DFT results

Cl6CoMnRb (P1, #1) was studied in r2SCAN+U+rVV10, where its V/N equals 27.5 Å^3/atom.

Within r2SCAN, Co13Rh3 (P-6m2, #187) is found to have a worst-axis resistivity scaling figure of merit ρ0 × λ of 10.6 ×10⁻¹⁶ Ω m² and a spin polarization of the current of 63 %.